According to PET-MAD-S 1.6 (machine-learned potential), ZnAl₂O₄ spinel (-0.5% (001) biaxial strain) has a strain energy of 0.420 meV atom⁻¹ and an average in-plane stress (tensile positive) of -1.435 GPa.
At the PET-MAD-S 1.6 (machine-learned potential) level, LiNbO3-type LiTaO₃ (-1.6% (101̄0) biaxial strain) shows a strain energy of 5.112 meV atom⁻¹ and an average in-plane stress (tensile positive) of -4.928 GPa.
According to Stillinger-Weber (force field), Zn₇S₃Te₄ (Imm2) (strained +3% in shear between [001] and [100]) has a strain energy of 2.522 meV atom⁻¹ and a stress in shear of 1.088 GPa.
At the DFT-r2SCAN level, MgSeO4 (I-4) (-1.5% biaxial strain in the (001) plane) shows a strain energy of 0.389 meV atom⁻¹ and an average in-plane stress (tensile positive) of -0.222 GPa.
According to r2SCAN+D3(BJ), HfSnS₄ (P3m1) (uniaxially strained by +1.5% along [11̄00]) has a strain energy of 2.107 meV atom⁻¹ and a σ (uniaxial, tension positive) of 1.962 GPa.
According to r2SCAN+D3(BJ), Al₂Se₅ (C2/m) (uniaxially strained by -2% along [010]) has a strain energy of 3.005 meV atom⁻¹ and a σ (uniaxial, tension positive) of -1.954 GPa.
According to DFT-PBEsol, Ba₂BeN₂ (I4/mmm) (uniaxially strained by -1.5% along [100]) has a strain energy of 1.298 meV atom⁻¹ and a σ (uniaxial, tension positive) of -1.320 GPa.
According to BEEF-vdW, ordered PbS₀.₆Se₀.₄ (R3̄m) (uniaxial ε_[0001] = -4.5%, ε_⊥ = 0) has a strain energy of 13.86 meV atom⁻¹ and a σ (uniaxial, tension positive) of -3.400 GPa.
At the DFT (LDA) level, antifluorite Li₂O (uniaxially strained by +1.6% along [110]) shows a strain energy of 0.848 meV atom⁻¹ and a σ (uniaxial, tension positive) of 2.706 GPa.
According to rigid-ion Morse (force field), CaO (P6₃/mmc) (+1.5% (0001) biaxial strain) has a strain energy of 4.472 meV atom⁻¹ and an average in-plane stress (tensile positive) of 3.394 GPa.
According to HSE03, TiAg₃ (P6₃/mmc) (-2% (0001) biaxial strain) (remark: doubtful) has a strain energy of 8.854 meV atom⁻¹ and an average in-plane stress (tensile positive) of -4.237 GPa.
According to WC, ordered Si₀.₅Ge₀.₅ (R3̄m) (+0.75% (0001) biaxial strain) has a strain energy of 1.401 meV atom⁻¹ and an average in-plane stress (tensile positive) of 1.415 GPa.
According to SevenNet-0+D3(BJ) (machine-learned potential), In₂GaAsSb₂ (P3m1) (+0.75% (0001) biaxial strain) has a strain energy of 0.647 meV atom⁻¹ and an average in-plane stress (tensile positive) of 0.455 GPa.
According to optB88-vdW, ordered Mg₀.₄Cd₀.₆S₀.₆Se₀.₄ (R3m) (+3% (0001) biaxial strain) has a strain energy of 12.33 meV atom⁻¹ and an average in-plane stress (tensile positive) of 2.502 GPa.
According to DFT-r2SCAN, Cs₂PbCl₂At₂ (I4/mmm) (uniaxially strained by -2% along [110]) has a strain energy of 1.367 meV atom⁻¹ and a σ (uniaxial, tension positive) of -0.487 GPa.
According to DFT-r2SCAN, RbTlIn₂Cl₄ (P2/m) (biaxially strained by +3.6% in the (010) plane, cell otherwise fixed) has a strain energy of 11.01 meV atom⁻¹ and an average in-plane stress (tensile positive) of 1.334 GPa.
According to PET-MAD-S 1.6 (machine-learned potential), zinc-blende GaN (F-43m) (+4.5% shear strain between [110] and [001]) has a strain energy of 11.52 meV atom⁻¹ and a stress in shear of 7.206 GPa.
According to rVV10, GeSb₂S₄ (R3̄m) (-2% (0001) biaxial strain) has a strain energy of 6.598 meV atom⁻¹ and an average in-plane stress (tensile positive) of -2.255 GPa.
According to MACE-MPA-0 (machine-learned potential), ilmenite-type ZnSiO₃ (R3̄) (uniaxially strained by -1.5% along [11̄00]) has a strain energy of 1.851 meV atom⁻¹ and a σ (uniaxial, tension positive) of -4.202 GPa.
At the DFT (LDA) level, Mg5S4Te (I-4m2) (+0.75% biaxial strain in the (001) plane) shows a strain energy of 0.270 meV atom⁻¹ and an average in-plane stress (tensile positive) of 0.232 GPa.
According to DFT-PBEsol, Li₂ScTlS₂Se₂ (P1) (uniaxially strained by -2.25% along [010]) has a strain energy of 0.601 meV atom⁻¹ and a σ (uniaxial, tension positive) of -0.331 GPa.
At the DFT (LDA) level, Mg₂SiO₄ (Fd3̄m) (uniaxial ε_[111] = +3%, ε_⊥ = 0) shows a strain energy of 8.731 meV atom⁻¹ and a σ (uniaxial, tension positive) of 10.72 GPa.
According to bond-order (force field), wurtzite GaAs (P6₃mc) (strained +6.75% in shear between [0001] and [112̄0]) has a strain energy of 12.07 meV atom⁻¹ and a stress in shear of 2.510 GPa.
According to rVV10, YBiO₂I₂ (P4mm) (+1% (001) biaxial strain) has a strain energy of 1.957 meV atom⁻¹ and an average in-plane stress (tensile positive) of 1.250 GPa.
At the DFT (LDA) level, ZnPbP₂ (I4̄2d) (biaxially strained by +3% in the (001) plane, cell otherwise fixed) shows a strain energy of 18.79 meV atom⁻¹ and an average in-plane stress (tensile positive) of 4.143 GPa.
At the WC level, ordered Cd₀.₂₅Zn₀.₇₅Se₀.₅Te₀.₅ (R3m) (uniaxially strained by +1.5% along [112̄0]) shows a strain energy of 0.898 meV atom⁻¹ and a σ (uniaxial, tension positive) of 0.728 GPa.
According to DFT-r2SCAN, ordered Mg₀.₇₅Hg₀.₂₅S (Cmmm) (strained +1.8% in shear between [100] and [010]) has a strain energy of 0.878 meV atom⁻¹ and a stress in shear of 0.839 GPa.
According to SevenNet-0 (machine-learned potential), ordered Mg₀.₅Cd₀.₂₅Zn₀.₂₅O (P4̄m2) (uniaxially strained by -0.5% along [001]) has a strain energy of 0.049 meV atom⁻¹ and a σ (uniaxial, tension positive) of -0.229 GPa.
At the DFT-r2SCAN level, ordered In₀.₂₅Ga₀.₅Al₀.₂₅As (Amm2) (uniaxial ε_[100] = -3%, ε_⊥ = 0) shows a strain energy of 9.269 meV atom⁻¹ and a σ (uniaxial, tension positive) of -4.207 GPa.
At the SevenNet-l3i5 (machine-learned potential) level, VSi₂ (Fddd) (-1.5% (100) biaxial strain) shows a strain energy of 5.401 meV atom⁻¹ and an average in-plane stress (tensile positive) of -4.564 GPa.
According to DFT-PBEsol, Ga₂O₃ (R3m) (-1.5% (0001) biaxial strain) has a strain energy of 7.432 meV atom⁻¹ and an average in-plane stress (tensile positive) of -7.683 GPa.
According to r2SCAN+D3(BJ), Zn5S2Se2Te (R3m) (+3% biaxial strain in the (10-10) plane, other dimensions held) has a strain energy of 18.59 meV atom⁻¹ and an average in-plane stress (tensile positive) of 4.198 GPa.